Computed values

Within HSE06+D3(BJ), I substituting for Te (next to 1 Sn, 1 Ti and 1 Zr) in Zr2TiSnTe8 (space group P2/m) (1 in 16) is found to have a density of electronic states g(E) within roughly 0.4 eV on either side of the Fermi level of 0.264 states/eV per atom.
A neutral Co-on-Ge antisite (Co(Ge)) (site 1 of 4) in NiCo3Ge8 (space group C2) (36-atom cell) was studied in HSE12s, where its density of electronic states g(E) within roughly 0.4 eV on either side of the Fermi level equals 0.251 states/eV per atom, its spin polarization around the Fermi energy equals 8.53 %, its M_tot per cell equals 11.83 Bohr magnetons and its maximum local spin moment equals 2.164 Bohr magnetons.
Within DFT-r2SCAN, Pt5Ta3 (space group Cmmm) is found to have a density of electronic states g(E) within roughly 0.4 eV on either side of the Fermi level of 0.628 states/eV per atom.
Ni6Pt2CoFe3 (space group Pm) was studied in r²SCAN+rVV10, where its density of electronic states g(E) within roughly 0.4 eV on either side of the Fermi level equals 0.791 states/eV per atom, its spin polarization around the Fermi energy equals -60.36 % and its maximum local spin moment equals 3.138 Bohr magnetons.